First-principles data

According to r2SCAN, 6H-perovskite Ba3BiIr2O9 has a largest spin moment within a sphere of 0.19 μB.

At the r²SCAN+U level, monoclinic SrAg2FeF8 (space group P2/m) shows a largest spin moment within a sphere of 4.08 μB.

According to r2SCAN, orthorhombic MoFe6Al5 (space group Cmmm) has a largest spin moment within a sphere of 2.00 μB.

At the r²SCAN+U level, MgMnO(PO4) (space group Cc) shows a largest spin moment within a sphere of 3.30 μB and a best other order less best altermagnet of -15 meV per magnetic atom.

At the r2SCAN level, NaCoNp2S4 (space group Cmcm) shows a largest spin moment within a sphere of 3.59 μB.

According to r²SCAN+U, monoclinic Co2O(PO4) (space group C2/c) has a largest spin moment within a sphere of 2.93 μB, a mean spin splitting in the top 1 eV of filled states of 0.084 eV, a mean spin splitting in the bottom 1 eV of empty states of 0.047 eV and a best other order less best altermagnet of 21 meV per magnetic atom.

According to r²SCAN+U, tetragonal BaLa4Cu4FeO13 (space group P4/m) has a largest spin moment within a sphere of 3.84 μB.

According to r²SCAN+U, monoclinic CrNpF6 (space group C2/m) has a largest spin moment within a sphere of 3.44 μB.

At the r²SCAN+U level, Sr2YCoO6 (space group I4/mmm) shows a largest spin moment within a sphere of 1.67 μB.

According to r²SCAN+rVV10, tetragonal Cs2ReBr5Cl (space group I4mm) has a largest spin moment within a sphere of 1.83 μB.

At the r²SCAN+rVV10 level, orthorhombic FrGdHgSe3 (space group Cmcm) shows a largest spin moment within a sphere of 6.99 μB and a best other order less best altermagnet of -1.1 meV per magnetic atom.

According to r²SCAN+U, monoclinic Bi2NiRhO8 (space group P2/m) has a largest spin moment within a sphere of 1.64 μB.